{"formula": "ordered Sc0.5Al0.5N", "sg": "P-4m2", "xc": "r2SCAN meta-GGA", "energy of mixing from AlN and ScN in the F-43m structure [meV/atom]": 115.1}